Task: estimate the transition-state theory on r2SCAN+rVV10 result for the reaction [C5H13O2Si]* + Ru(dmbd)(CO)3 → [C5H13O2Si]Ru(dmbd)(CO)2* + CO (Ru(dmbd)(CO)3 = tricarbonyl(2,3-dimethylbutadiene)ruthenium) at a full inhibitor layer of trimethoxy(propyl)silane (bound by Si(nPr)(OMe)3 + H* → SiC5H13O2* + CH4O; 2.8 per nm²) on OH-terminated amorphous SiO2 (4.1 OH nm⁻²) (supercell area 1.45 nm², p_gas = 10 Pa) (remark: not checked against measurements; one patch of a glass that a learned potential made; the slab has a lower form; with estimated vibrations).
Answer: Arrhenius activation energy of the surface reaction starting from the adsorbed state at 250 °C 2.02 eV, base-10 logarithm of the Arrhenius A factor for reaction from the adsorbed precursor state in s⁻¹ at 250 °C 11.1, log10 of the first-order rate constant for reaction of the adsorbed species, in s⁻¹, at 250 °C -8.4, log10 of the backward rate constant (s⁻¹) at 250 °C 10.3 and log10 of the reaction probability per surface collision at 250 °C -22.2